## Sn₂SiGeO₈ [P1]
PBEsol results
E_mix (ref. SnSiO₄ and SnGeO₄, both Pc): 2.586 meV per atom